Simulation summary

formula  space group  case  functional  remark  result
gallium orthotantalate  Cmmm  +3% uniaxial strain along [100]  rSCAN  -  energy relative to the unstrained structure 16.06 meV atom⁻¹; σ_uniaxial (tensile > 0) 15.96 GPa
Cs2BaCd2Se4  C2/m  +2.4% uniaxial strain along [100]  r2SCAN  -  energy relative to the unstrained structure 2.473 meV atom⁻¹; σ_uniaxial (tensile > 0) 0.902 GPa
Na2SrPbCl6  R3  +2.25% shear strain between [11-20] and [1-100]  PET-OMat-S (machine-learned potential)  -  energy relative to the unstrained structure 0.396 meV atom⁻¹; shear stress 0.180 GPa
BiSb3O8  C2  +3% biaxial strain in the (001) plane  PET-OMAD-S (machine-learned potential)  -  energy relative to the unstrained structure 15.16 meV atom⁻¹; half-trace of the in-plane stress tensor (compression negative) 6.056 GPa
BeHg3S4  I-42m  +1% biaxial strain in the (001) plane, other dimensions held  PBEsol  doubtful: two programs disagree under PBEsol  energy relative to the unstrained structure 1.959 meV atom⁻¹
trirutile MgBi2O6  -  +0.5% biaxial strain in the (001) plane  AM05  -  energy relative to the unstrained structure 0.286 meV atom⁻¹; half-trace of the in-plane stress tensor (compression negative) 0.992 GPa
potassium hexafluoroarsenate(V)  R-3  -3% uniaxial strain along [0001]  r2SCAN  -  energy relative to the unstrained structure 1.882 meV atom⁻¹; σ_uniaxial (tensile > 0) -1.563 GPa
ordered In0.8Al0.2Sb0.6P0.4  Cm  -0.5% biaxial strain in the (001) plane  PBEsol  -  energy relative to the unstrained structure 0.364 meV atom⁻¹; half-trace of the in-plane stress tensor (compression negative) -0.399 GPa
ordered CaHf0.5Zr0.5Sb0.5P1.5  Pm  -0.5% biaxial strain in the (001) plane  PET-MAD-S 1.6 (machine-learned potential)  -  energy relative to the unstrained structure 0.496 meV atom⁻¹; half-trace of the in-plane stress tensor (compression negative) -0.703 GPa
wurtzite cadmium(II) oxide  -  +3% biaxial strain in the (10-10) plane  r2SCAN  -  energy relative to the unstrained structure 6.352 meV atom⁻¹; half-trace of the in-plane stress tensor (compression negative) 2.209 GPa
B19 TiPt  Pmma  +1% biaxial strain in the (001) plane  MACE-MPA-0 (machine-learned potential)  -  energy relative to the unstrained structure 2.885 meV atom⁻¹; half-trace of the in-plane stress tensor (compression negative) 2.886 GPa
Ba4SeS2Te  Pmmm  +1.5% uniaxial strain along [001], other dimensions held  PBEsol  -  energy relative to the unstrained structure 1.665 meV atom⁻¹; σ_uniaxial (tensile > 0) 0.996 GPa